Simulation summary

crystal & space group & functional & Fermi-level density of states projected onto silicon p orbitals [per eV per atom of any kind] \\
\hline
Lu$_{2}$Ru$_{3}$Si$_{5}$ & Ibam, no. 72 & r²SCAN & 0.041 \\